Q: What does PBE+D3(BJ) give for a 2D sheet of rhombohedral MoS₂ (5-layer slab)?
A: The cleavage energy is 0.56 J/m².

Q: What does PBEsol give for a 2D sheet of SnGe₂Sb₆Te₁₂?
A: The ionization energy is 4.78 eV.

Task: estimate the PBEsol result for the (112̄0) Ga₃PAs₂ surface in P3m1 (9.9-Å-thick slab).
Answer: mean distance to the nearest neighbour 2.386 Å, distance between the film's outermost nuclei 8.494 Å and shortest distance between two atoms 2.318 Å

Task: estimate the PBEsol result for the (101) surface of HfWO4 in P4/mmm (5.7 Å film).
Answer: surface energy 1.11 J/m²

Task: estimate the PBE result for Y₂BiSb in P4/mmm.
Answer: shear modulus (Hill average) 33.80 GPa, Young's modulus (Hill average) 84.72 GPa, energy of mixing from YBi and YSb in the Fm-3m structure 4.909 meV/atom, Poisson's ratio (Hill average) 0.253, longitudinal speed of sound in a polycrystal 3.861 km/s and transverse speed of sound in a polycrystal 2.220 km/s

Q: What does PBE give for neutral interstitial Cu in Lu₂TaNbO₈ in P2 (24-atom host supercell, chemical potentials taken from the elemental phases)?
A: The formation energy is 4.10 eV.

Task: estimate the PET-OMat-S (machine-learned potential) result for the (010) YScInN₃ surface in Imm2 (4.7-Å-thick slab).
Answer: surface energy 0.81 J/m²

Q: What does LDA give for TiGe₂O₆ in C2?
A: The calculated smallest direct gap is 3.971 eV.

Task: estimate the PBE result for CaHgAs in P-62m.
Answer: calculated band gap 0.00 eV

Task: estimate the PBEsol result for the (112̄0) CdSnP₂ surface in P3m1 (6.2-Å-thick slab).
Answer: calculated band gap 0.15 eV
When bulk CdSnP2 (I-42d) is measured, the band gap is 1.2 eV.

Q: What does PBE+D3(BJ) give for the (001) CdO surface in Fm3̄m (11.9-Å-thick slab)?
A: The calculated band gap is 0.00 eV.
As measured, bulk CdO (rock-salt, Fm-3m) has a band gap of 0.8 eV (298 K, indirect).

Q: What does RPBE give for the (0001) surface of NbC in P63/mmc (6.7 Å film)?
A: The work function is 3.37 eV.
Measurements on NbC (Fm-3m) find a work function of 4.02 eV (298 K).

Task: estimate the PBEsol result for the (100) MgSiO₃ surface in C2/m (15.5-Å-thick slab).
Answer: electron affinity 3.28 eV

Task: estimate the PET-OMAD-S (machine-learned potential) result for the (112̄0) SnGeSTe surface in R3m (4.1-Å-thick slab).
Answer: surface energy 0.24 J/m²

Q: What does PBEsol give for Co₃NiSi₈ in Pm3̄m?
A: The lattice constant a is 5.319 Å.

Task: estimate the HSE06 result for substitutional Si on the B site in AlBN₂ in Pmc2₁ (sublattice concentration 1/16).
Answer: calculated widest gap near the Fermi level 2.761 eV, calculated gap between filled and empty levels 1.896 eV, net spin moment of the cell 1 μB and largest spin moment on one atom 0.074 μB

Task: estimate the revTPSS result for TiNbGe2 in Cmmm.
Answer: density of states within about 0.4 eV of the Fermi level 0.569 states/eV per atom

Task: estimate the PBEsol result for the (112̄0) NbMoB₄ surface in P6/mmm (4.6-Å-thick slab).
Answer: work function 5.09 eV

Q: What does PBE give for the (11-20) surface of NiAl3 in R-3m (4.3 Å film)?
A: The calculated band gap is 0.00 eV.
In experiments on bulk NiAl3 (Pnma), the band gap is 0 eV (metallic, no gap).

Task: estimate the PBEsol result for Ga5P2Sb3 in Imm2.
Answer: volume 24.8 Å³ per atom

Task: estimate the LDA result for the (101̄0) delta′-NbN surface in P6₃/mmc (10.3-Å-thick slab).
Answer: density of states within about 0.2 eV of the Fermi level 0.544 states/eV per atom

Q: What does PET-OMat-S (machine-learned potential) give for TiTa₃NbC₅ in Imm2?
A: The formation energy is -0.70 eV per atom.

Task: estimate the PBE0@PBE result for the (110) LiPS₃ surface in C2/m (11.3-Å-thick slab).
Answer: ionization energy 7.53 eV

Q: What does r2SCAN give for a neutral Ge-site vacancy in Cd₂SnGeO₆ in R3 (40-atom host supercell, chemical potentials taken from the elemental phases)?
A: The formation energy is 12.12 eV.

Q: What does PBE give for the (112̄0) In₂Ga₂AlAs₅ surface in R3m (6.3-Å-thick slab)?
A: The surface energy is 0.53 J/m².

Task: estimate the PBEsol result for Ta substituting for Mo (next to 2 S, 1 Se and 3 Te) in a sheet of Mo4SeS3Te4 (1 in 16).
Answer: net spin moment of the cell 0.995 μB and largest spin moment on one atom 0.086 μB

Q: What does vdW-DF-C09 give for NbWSe₃Te in Pm?
A: The formation energy is -0.56 eV per atom.

Task: estimate the SCAN result for the (0001) hexagonal Na₃Sb surface (9.5-Å-thick slab).
Answer: electron affinity 1.92 eV
As measured, Na3Sb (P63/mmc) has an electron affinity of 2.1 eV.

Task: estimate the r2SCAN result for neutral interstitial Al in GaAlPN in Pmm2 (32-atom host supercell, chemical potentials taken from the elemental phases) (remark: doubtful: it includes the strain energy of another functional's geometry).
Answer: formation energy 2.54 eV

Q: What does PBEsol give for the (001) CdSe surface in Fm3̄m (11.3-Å-thick slab)?
A: The surface energy is 0.31 J/m².

Q: What does LDA give for a 2D sheet of WSeS in C2/m (4-layer slab)?
A: The ionization energy is 5.20 eV.

Task: estimate the PBE result for the (001) rutile HfO₂ surface (8.1-Å-thick slab).
Answer: electron affinity 2.10 eV
Measurements on HfO2 (phase not stated) find an electron affinity of 2.7 eV.